Simulation summary

ThNi2RuBe2 in No. 65, (0 2 1) surface, no spin / r²SCAN / E_surf: 2.2 J m-2
Zr2Ta2GaB6 in No. 65, (0 1 0) surface / r²SCAN / E_surf: 1.4 J m-2
NaLiSrSiO4 in No. 82, (1 0 1) surface / r²SCAN / E_surf: 0.9 J m-2
β-MgPd3, (1 1 0) surface / r²SCAN / E_surf: 1.6 J m-2
ZnGa2GeP4 in P-42m, (110) surface / r²SCAN / E_surf: 0.9 J m-2
Zr6Al2O in No. 225, (1 1 1) surface / r²SCAN / E_surf: 1.6 J m-2
beta-cristobalite silica in No. 227, (1 1 1) surface / r²SCAN / E_surf: 1.7 J m-2 [expt.: SiO2 (amorphous): mean surface energy = 0.259 J/m² (296 K, surface enthalpy, dried precipitated silica gel, heat of solution calorimetry)]
Na3CuTa4O12 in No. 137, (2 1 0) surface / r²SCAN / E_surf: 1.4 J m-2
ErPt6Ga in P4/mmm, (001) surface / r²SCAN / E_surf: 1.8 J m-2
Mg6CdZnO8 in No. 123, (1 1 2) surface / r²SCAN / E_surf: 2.2 J m-2
Ta3W2SiB2 in No. 108, (1 1 1) surface / r²SCAN / E_surf: 3.3 J m-2
Zr3P in No. 62, (1 0 1) surface / GGA-PBEsol / E_surf: 2.0 J m-2
ScHf3N4 in No. 221, (1 0 0) surface / r²SCAN / E_surf: 1.6 J m-2
ErPt2 in No. 227, (1 0 0) surface / r²SCAN / E_surf: 1.6 J m-2
V5B6 in No. 38, (0 0 1) surface / r²SCAN / E_surf: 3.9 J m-2
YMgIr in No. 189, (20-21) surface / r²SCAN / E_surf: 1.3 J m-2
Ti3WO in No. 221, (2 1 0) surface / r²SCAN / E_surf: 2.2 J m-2
Ta6CoB2 in No. 189, (20-21) surface, no spin / r²SCAN / E_surf: 2.8 J m-2
ZnCr5Se8 in F-43m, (111) surface / r²SCAN / E_surf: 0.7 J m-2
Mg2Pd5P2 in No. 123, (1 0 2) surface / GGA-PBEsol / E_surf: 1.4 J m-2
Lu2HfTi3Ga3N3 in No. 8, (0 0 1) surface / r²SCAN / E_surf: 2.0 J m-2
ErCo2B2 in I4/mmm, (103) surface, no spin / r²SCAN / E_surf: 2.3 J m-2
nickelphosphide (trinickel phosphide), (1 1 0) surface, no spin / r²SCAN / E_surf: 1.4 J m-2
Ca3MgHf3ZrO12 in P41, (100) surface / r²SCAN / E_surf: 1.3 J m-2